First-principles data

1. L21 AlNbRu2, substitutional cadmium impurity at the ruthenium site, 1/16 substitution: r²SCAN substitutional energy 3.16 eV
2. Ge2LaO8Ta (I-4), substitutional aluminum impurity at the germanium site (site 1 of 2), 1/4 substitution: PET-OMat-S (machine-learned potential) substitutional energy -1.57 eV
3. Y2C3N6 (C2/m), Se substituting for N (site 3 of 3), 1 in 18: HSE substitutional energy 3.84 eV
4. C6CrTi3V2 (C2/m), substitutional scandium impurity at the titanium site (site 1 of 2), 1/6 substitution: r²SCAN (remark: doubtful: it includes the strain energy of another functional's geometry) substitutional energy 0.37 eV
5. AgBaGe2Mg (I-4m2), substitutional zinc impurity at the germanium site, 1/18 substitution: HSE substitutional energy 0.60 eV
6. GeSe4Sn (P1), substitutional antimony impurity at the selenium site (site 3 of 4), 1/24 substitution: DFT-LDA (remark: doubtful) substitutional energy 0.80 eV
7. chalcopyrite silver aluminum selenide, substitutional zirconium impurity at the aluminum site, 1/10 substitution: SevenNet-l3i5 (machine-learned potential) substitutional energy -0.23 eV
8. hexagonal gallium telluride (P6_3/mmc), substitutional germanium impurity at the tellurium site, 1/16 substitution: rVV10 substitutional energy 1.48 eV